monoclinic Ge<sub>2</sub>MoS<sub>7</sub> (space group P2<sub>1</sub>/m) was studied in r²SCAN+rVV10 (remark: the magnetic order is undecided), where its magnetic moment equals 0.0 μB/atom.
Within r²SCAN+rVV10, tetragonal Cu<sub>5</sub>Se<sub>3</sub> (space group P4<sub>2</sub>/mnm) is found to have a magnetic moment of 0.0 μB/atom.
cubic BaSrRe<sub>2</sub>O<sub>6</sub> (space group Fm-3m) was studied in HSE, where its magnetic moment equals 0.0 μB/atom.
Within r²SCAN, triclinic Y<sub>2</sub>Si<sub>5</sub> (space group P1) is found to have a magnetic moment of 0.0 μB/atom.
Within r²SCAN, rhombohedral ScBe<sub>4</sub>C<sub>2</sub>N (space group R3m) is found to have a magnetic moment of 0.0 μB/atom.
Within r²SCAN, orthorhombic Y<sub>2</sub>GaN<sub>3</sub> (space group Pnma) is found to have a magnetic moment of 0.0 μB/atom.
Within r²SCAN, BeAl2SiN4 (space group I-42m) is found to have a magnetic moment of 0.0 μB/atom.
Within r²SCAN+rVV10, triclinic LaMg<sub>2</sub>GaO<sub>5</sub> (space group P-1) is found to have a magnetic moment of 0.0 μB/atom.
monoclinic YAlSiO<sub>5</sub> (space group P2<sub>1</sub>/c) was studied in r²SCAN, where its magnetic moment equals 0.0 μB/atom.
triclinic Sc(AsF<sub>6</sub>)F<sub>2</sub> (space group P-1) was studied in r²SCAN+rVV10, where its magnetic moment equals 0.0 μB/atom.
monoclinic Fe<sub>2</sub>V<sub>2</sub>O<sub>7</sub> (space group C2/c) was studied in r²SCAN+U, where its magnetic moment equals 0.0 μB/atom.
orthorhombic Y<sub>9</sub>Sb<sub>7</sub>O<sub>24</sub> (space group Cmm2) was studied in r²SCAN, where its magnetic moment equals 0.0 μB/atom.
monoclinic SrNi<sub>4</sub>Si (space group P2<sub>1</sub>/m) was studied in r²SCAN (remark: the magnetic order is undecided), where its magnetic moment equals 0.0 μB/atom.
Within GGA-PBEsol, tetragonal LuCr<sub>2</sub>Ga<sub>4</sub> (space group I4/mmm) (remark: the magnetic order is undecided) is found to have a magnetic moment of 0.1 μB/atom.
trigonal Fe<sub>2</sub>Ge<sub>2</sub>O<sub>3</sub>Cl<sub>8</sub> (space group P-3) was studied in r²SCAN+U+rVV10, where its magnetic moment equals 0.0 μB/atom.
Within r²SCAN, MgSc3GeN5 (space group P-1) is found to have a magnetic moment of 0.0 μB/atom.
monoclinic Cu<sub>2</sub>ZrRuO<sub>6</sub> (space group C2/m) was studied in r²SCAN, where its magnetic moment equals 0.1 μB/atom.
Within r²SCAN, orthorhombic Ti<sub>3</sub>RuGa<sub>2</sub>Ge<sub>3</sub> (space group Pmmm) is found to have a magnetic moment of 0.0 μB/atom.
Within r²SCAN, CaFeIn (space group Pnma) is found to have a magnetic moment of 0.0 μB/atom.
BiGeSe4 (space group P21212) was studied in r²SCAN+rVV10, where its magnetic moment equals 0.0 μB/atom.
hexagonal Ti<sub>3</sub>CrAl<sub>2</sub>N<sub>2</sub> (space group P6<sub>3</sub>/mmc) was studied in r²SCAN, where its magnetic moment equals 0.0 μB/atom.
Within r²SCAN, orthorhombic magnesium metasilicate (space group Cmme) is found to have a magnetic moment of 0.0 μB/atom.
Within r²SCAN+U+rVV10, orthorhombic Cu<sub>4</sub>GeO<sub>6</sub> (space group C222) is found to have a magnetic moment of 0.0 μB/atom.
Within HSE06+D3, MoBr3 (space group R-3c) is found to have a magnetic moment of 0.0 μB/atom.